compound	space group	system	theory	V/N [Å^3/atom]
Fe₃Nb₃SbTe₃	R3m	-	r2SCAN+rVV10	20
TaReCoGe	F4̄3m	non-spin-polarized	r2SCAN	14